Computed values

## monoclinic Na$_{2}$C$_{3}$O$_{2}$ (C2/c)
r2SCAN results
modulus of rigidity (G): 16.7 GPa
Young modulus: 43.6 GPa
Poisson's ratio σ: 0.31
theoretical density: 2.03 g/cm^3
modulus of hydrostatic compression: 34.8 GPa
elastic anisotropy (universal index): 1.2

## tetragonal intermetallic SrIn$_{3}$Al (I4mm)
r2SCAN results
free-carrier plasma energy without interband screening: 4.30 eV
minimum unscreened plasma energy over polarizations: 2.59 eV
ħω of the lowest plasmon: 11.25 eV
solar absorptance α$_{s}$ (opaque): 37 %
visible light transmittance of a 10 nm film: 14 %
bandwidth of hyperbolic dispersion: 0.33 eV

## monoclinic Y$_{2}$(CN$_{2}$)$_{3}$ (C2/m)
r2SCAN shifted to the HSE06 gap results
long-wavelength index of refraction: 2.07
high-frequency dielectric constant: 4.28
index of refraction at 589 nm: 2.13
double refraction at long wavelengths: 0.757
double refraction for 589 nm light: 0.842
V$_{d}$: 23

## triclinic C$_{15}$H$_{17}$N$_{3}$O$_{4}$ (P-1)
r2SCAN+rVV10 results
mean Bader atomic volume of carbon: 9.2 Å^3
mean Bader atomic volume of hydrogen: 5.7 Å^3
mean Bader atomic volume of oxygen: 15.7 Å^3
mean Bader atomic volume of nitrogen: 14.8 Å^3

## orthorhombic Na$_{4}$Au$_{2}$SbP (Amm2)
r2SCAN results
E$_{f}$: -0.55 eV atom⁻¹

## monoclinic CaGeP$_{2}$ (C2/c)
r2SCAN results
n(Ge 4s) per atom summed over filled states: 1.3
Ge 4s-band center vs. VBM (occupied states): -9.80 eV
n(Ge 4p) per atom summed over filled states: 2.5
n(P 3p) per atom summed over filled states: 4.1
P 3p-band center vs. VBM (occupied states): -2.37 eV

## tetragonal intermetallic Zr$_{5}$Fe$_{2}$Pt (I4/mcm)
r2SCAN results
C11: 154 GPa
C12: 86.1 GPa
C13: 115 GPa
C33: 127 GPa
C44: 25.6 GPa
C66: 6.4 GPa

## BaRh(SO4)2 (P-1)
r2SCAN results
formation energy relative to the convex hull: 74 meV per atom
cohesion energy: 4.73 eV atom⁻¹
theoretical density: 4.23 g/cm^3

## triclinic intermetallic Y$_{3}$CoZn (P-1)
r2SCAN results
mean net atomic charge of Y from Bader analysis: 1.26 e
mean net atomic charge of Co from Bader analysis: -2.04 e
mean net atomic charge of Zn from Bader analysis: -1.74 e

## Fe2Pt3Al (Cmmm)
r2SCAN results
C44: 95.4 GPa
C55: 93.1 GPa
C66: 150 GPa

## monoclinic Ca$_{2}$Fe$_{2}$Ge$_{2}$N (C2/m)
r2SCAN results
nearest-neighbour Fe–N distance: 1.81 Å
nearest-neighbour Fe–Ge distance: 2.43 Å
nearest-neighbour Ca–N distance: 2.59 Å

## triclinic C$_{2}$H$_{9}$N$_{4}$NaO$_{3}$S (P-1)
r2SCAN+rVV10 results
m$_{e}$*: 10.00 m_e